{"compound": "free-standing HfO₂ slab (parent phase: polar orthorhombic Pca21, orientation: (101), cation layers: 8)", "system": "polar axis along c, N-for-O substitution on the positive face and H⁺ adsorption on the negative face, 1 of each per 36 Å² cell", "method": "r2SCAN+rVV10", "remark": "not checked against measurements", "expansion (+) or contraction (−) of the 1–2 cation layer spacing relative to bulk (numbering starts at the face the polarization points toward) [%]": -7.0, "expansion (+) or contraction (−) of the 2–3 cation layer spacing relative to bulk (numbering starts at the face the polarization points toward) [%]": -0.1, "expansion (+) or contraction (−) of the 3–4 cation layer spacing relative to bulk (numbering starts at the face the polarization points toward) [%]": 1.3, "expansion (+) or contraction (−) of the 4–5 cation layer spacing relative to bulk (numbering starts at the face the polarization points toward) [%]": 0.4, "expansion (+) or contraction (−) of the 5–6 cation layer spacing relative to bulk (numbering starts at the face the polarization points toward) [%]": -1.6, "expansion (+) or contraction (−) of the 6–7 cation layer spacing relative to bulk (numbering starts at the face the polarization points toward) [%]": 5.4}